r²SCAN gives an O atom (bonded to 1 In, 1 Ga and 1 Zn; 3.63 Å from the defect) at interstitial H (charge +1; as a hydroxyl; nearest metals Ga at 2.4 Å, Zn at 2.6 Å, Ga at 2.6 Å, Ga at 3.1 Å and Zn at 3.1 Å) in amorphous InGaZnO<sub>4</sub> (remark: such values missed their lab check; a learned potential made the glass) a nuclear quadrupole coupling constant C_Q of ¹⁷O of 4.85 MHz and an EFG asymmetry parameter η of 0.68. r2SCAN with semicore states predicts that an O atom (bonded to 2 In and 1 Ga at 1.80 to 2.20 Å) in amorphous multicomponent oxide with In, Ga and Zn cations in a mole ratio of 2:1:1 (defect-free, melt-quenched sample 2) (remark: such values missed their lab check; a learned potential made the glass) has a nuclear quadrupole coupling constant C_Q of ¹⁷O of 4.75 MHz. LAK on r2SCAN geometries predicts that an O atom (bonded to 1 In and 3 Zn; 3.62 Å from the defect) at an O vacancy (charge +2; the missing O was bonded to 2 In and 1 Ga; nearest metals In at 2.2 Å, Ga at 2.5 Å, In at 2.5 Å, Zn at 3.4 Å and In at 3.9 Å) in amorphous multicomponent oxide with In, Ga and Zn cations in a mole ratio of 1:1:2 (remark: such values missed their lab check; a learned potential made the glass; includes a lasting rearrangement of the glass) has a nuclear quadrupole coupling constant C_Q of ¹⁷O of 0.87 MHz. r²SCAN predicts that an O atom (neighbours Zn at 1.94 Å (which has 5 O), In at 2.00 Å (5 O), In at 2.08 Å (5 O); 3.76 Å from the defect) at interstitial H (charge -1; as H on metal; nearest metals In at 1.7 Å, Zn at 2.4 Å, Zn at 2.4 Å, Zn at 2.5 Å and In at 2.8 Å) in amorphous multicomponent oxide with In, Ga and Zn cations in a mole ratio of 3:1:2 (remark: such values missed their lab check; a learned potential made the glass; usually not the lowest form at this charge; the sign means little, as η is near 1) has a nuclear quadrupole coupling constant C_Q of ¹⁷O of 3.96 MHz and an EFG asymmetry parameter η of 0.88.